Computed values

PET-OMat-S (machine-learned potential) run on Cr2Rh5Pt (I4/mmm) finished: bulk modulus = 216 GPa